Calculated properties

near-interfacial F_i defect in an a-Al2O3/a-InGaZn4O7 stack, 0.1 Å into the amorphous Al2O3 from interface 1, bonded to 1 Al + 1 Zn at charge +1, bonded to 2 Al at charge -1
functional: HSE06
remark: one site in one model; shallow levels aren't counted; includes a wider rearrangement of the stack; the defect moves or rebonds away from this site
stable charge with the Fermi level at the VBM of amorphous InGaZn4O7: 1 e
stable charge with the Fermi level at the CBM of amorphous InGaZn4O7: -1 e